DFT results

gaseous MoO2Cl2(thf)⁺, doublet, in loosely held pieces, cation of: dichlorodioxo(tetrahydrofuran)molybdenum / ωB97X-D3(BJ) / Hirshfeld charge of the molybdenum atom 0.90 e / Hirshfeld charge on each Cl atom -0.08 e / Hirshfeld spin on Mo 0.00 / Hirshfeld Nα − Nβ for each Cl atom 0.00